{"formula": "an extra Mo atom in amorphous TaC", "case": "relaxed from the largest voids, mean over sites", "xc": "r²SCAN", "remark": "not checked against measurements; a learned potential made the glass; the glass settled further at some sites", "insertion energy relative to bulk Mo [eV]": -0.38}
{"formula": "K atom dissolved interstitially in amorphous In₂O₃", "case": "charge +1, Fermi level at mid-gap, mean over cells' lowest sites", "xc": "HSE06 on r2SCAN geometries", "remark": "not checked against measurements; a learned potential made the glass", "insertion energy relative to an isolated K atom [eV]": -2.39}
{"formula": "Si₃₀C₁₀O₅₅H₃₀ model of organosilicate glass (SiCOH) with a methyl-to-silicon ratio of 1:3", "case": "one NO molecule, at one cell's lowest site, centred 2.82 Å from the nearest atom of the undisturbed glass, closest contact O to H 2.70 Å", "xc": "r2SCAN on r2SCAN+rVV10 geometries", "remark": "not checked against measurements; the glass is a bond-switching model; the search can miss sites where the gas takes an electron or reacts", "solution energy (relative to the free gas, negative if bound) [eV]": -0.11}
{"formula": "hydrogenated amorphous silicon nitride (SiN:H) with 20% H (modelled as Si44N62H26)", "case": "one Ne atom, at one cell's lowest site, centred 2.12 Å from the nearest atom of the undisturbed glass, closest contact Ne to H 2.16 Å", "xc": "r2SCAN on r2SCAN+rVV10 geometries", "remark": "not checked against measurements; the glass is a bond-switching model", "solution energy (relative to the free gas, negative if bound) [eV]": 0.10}
{"formula": "trigonal Ta₂N", "sg": "No. 162", "case": "Co_N, the lowest of the inequivalent sites", "xc": "optB86b-vdW on r2SCAN geometries", "remark": "not checked against measurements", "solution energy of Co relative to bulk Co and N₂ [eV]": 5.64}
{"formula": "Al atom dissolved interstitially in amorphous TiSi₂O₆", "case": "charge +3, Fermi level at mid-gap, mean over cells' lowest sites", "xc": "r2SCAN+rVV10 on r2SCAN geometries", "remark": "not checked against measurements; a learned potential made the glass", "insertion energy relative to bulk Al [eV]": -3.21, "insertion energy relative to an isolated Al atom [eV]": -6.95}
{"formula": "Mo atom dissolved interstitially in amorphous Zn₂SiO₄", "case": "charge +3, Fermi level at mid-gap, mean over cells' lowest sites", "xc": "r²SCAN", "remark": "not checked against measurements; a learned potential made the glass", "insertion energy relative to bulk Mo [eV]": -0.10, "insertion energy relative to an isolated Mo atom [eV]": -5.71}
{"formula": "amorphous MgSiO₃ network", "case": "one H2 molecule, at one cell's lowest site, centred 2.22 Å from the nearest atom of the undisturbed glass, closest contact H to Mg 2.21 Å", "xc": "PBE0-D3(BJ) on r2SCAN+rVV10 geometries", "remark": "not checked against measurements; a learned potential made the glass", "solution energy (relative to the free gas, negative if bound) [eV]": -0.16}
{"formula": "cubic AuAl₂", "sg": "No. 225", "case": "V_Au–Cl complex, Cl next to 8 Al, including the vacancy's formation, Cl taken from Cl2 gas, removed Au referred to the pure element", "xc": "PBEsol on rescaled r2SCAN geometries", "remark": "not checked against measurements; it has a very soft mode at the vacancy, so its vibrations are rough", "dissolution energy with r2SCAN zero-point correction [eV]": 2.50}
{"formula": "amorphous hydrogenated silicon carbonitride (a-SiCN:H) containing 39 at.% hydrogen (Si₃₆N₂₂C₂₈H₅₄ model)", "case": "one Ne atom, at one cell's lowest site, centred 2.54 Å from the nearest atom of the undisturbed glass, closest contact Ne to H 2.55 Å", "xc": "rev-vdW-DF2 on r2SCAN+rVV10 geometries", "remark": "not checked against measurements; the glass is a bond-switching model", "solution energy (relative to the free gas, negative if bound) [eV]": -0.10}
{"formula": "tetragonal MoSi₂", "sg": "No. 139", "case": "Ge_Si, rich limits set by the pure elements or spontaneous vacancies, ignoring other compounds", "xc": "r²SCAN", "remark": "not checked against measurements; may not be converged with the cell's size", "solution energy of Ge under Mo-rich conditions, relative to bulk Ge [eV]": 0.00, "solution energy of Ge under Si-rich conditions, relative to bulk Ge [eV]": 0.71}
{"formula": "an extra Mo atom in organosilicate glass (SiCOH) with two methyl groups to three Si", "case": "charge 0, mean over cells' lowest sites", "xc": "DD-PBE0 on r2SCAN geometries", "remark": "not checked against measurements; the glass is a bond-switching model", "insertion energy relative to an isolated Mo atom [eV]": -0.41}
{"formula": "cubic V", "sg": "No. 229", "case": "Nᵢ, most stable site, N next to 6 V, N taken from N2 gas", "xc": "r2SCAN+rVV10 on rescaled r2SCAN geometries", "remark": "the same calculation in r2SCAN missed its lab check on heats of solution; run without spin, though r2SCAN would give the crystal moments", "E_sol (no ZPE) [eV]": -3.41, "dissolution energy with r2SCAN zero-point correction [eV]": -3.38}
{"formula": "hexagonal Hf", "sg": "No. 194", "case": "Ru_Hf", "xc": "optB86b-vdW on r2SCAN geometries", "remark": "not checked against measurements", "E_sol(Ru) vs. bulk Ru [eV]": 0.08}
{"formula": "OSG (SiCOH) with one methyl group per Si atom (modeled as Si₂₂C₂₂O₃₃H₆₆)", "case": "one triplet O2 molecule, at one cell's lowest site, centred 2.45 Å from the nearest atom of the undisturbed glass, closest contact O to H 2.72 Å", "xc": "PBE0-D3(BJ) on r2SCAN+rVV10 geometries", "remark": "not checked against measurements; the glass is a bond-switching model; the search can miss sites where the gas takes an electron or reacts", "solution energy (relative to the free gas, negative if bound) [eV]": -0.16}
{"formula": "cubic IrAl", "sg": "No. 221", "case": "Sᵢ, most stable site, S next to 2 Al and 3 Ir, S taken from H2S with release of H2", "xc": "PBEsol on rescaled r2SCAN geometries", "remark": "not checked against measurements; the real crystal is probably full of vacancies, unlike this ideal one; the small cell strains the interstitial, raising its energy", "E_sol (no ZPE) [eV]": 6.45, "dissolution energy with r2SCAN zero-point correction [eV]": 6.39}